First-principles data

A free-standing 2D crystal of ThTe$_{2}$I$_{2}$ [C2/m] (1-layer) was studied in HSE06 hybrid DFT, where its calculated lowest direct band-gap energy E$_{dir}$ equals 2.255 eV.
Within revTPSS, a substitutional aluminum impurity at the germanium site in lithium orthogermanate [Cmcm] (substituted fraction x = 1/4) is found to have a total spin moment m$_{s}$ of the cell of 1 Bohr magnetons and a largest single-site spin moment (m$_{max}$) of 0.206 Bohr magnetons.
Within AM05, VHf$_{2}$NbO$_{8}$ (vanadium hafnium niobium oxide) [I$\bar{4}$] is found to have a calculated energy band gap of 0.0 eV.
Within DFT-LDA, FeNiSi$_{2}$ (iron nickel silicide) [Pmn2$_{1}$] (remark: doubtful: it includes the strain energy of another functional's geometry) is found to have a formation energy from the elements of -0.6 eV per atom.
A neutral native indium interstitial in InScS$_{3}$ (indium scandium sulfide) [P6$_{3}$/mmc] (30-site supercell, all Δμ = 0 relative to the elemental phases) was studied in optB88-vdW (remark: doubtful: it includes the strain energy of another functional's geometry), where its energy of formation equals 0.9 eV.
Measurements on BN (cubic, F-43m) find an electron affinity of -0.3 eV. Within HSE06 hybrid DFT, a free-standing 2D crystal of rhombohedral boron nitride (1-layer) is found to have an EA of 1.0 eV.
The (11$\bar{2}$0) face of intermetallic MoRu [P$\bar{6}$m2] (8.2 Å thin film) was studied in GGA-PBEsol, where its average DOS within approximately ±0.2 eV of the Fermi level equals 0.977 states/eV per atom.
intermetallic PtNi$_{2}$ [I4/mmm] was studied in GGA-PBEsol, where its unit-cell parameter a equals 2.643 Å, its unit-cell edge length c equals 10.37 Å, its ρ equals 14.32 g/cm3, its mean nearest-neighbor separation equals 2.491 Å and its shortest interatomic contact equals 2.435 Å.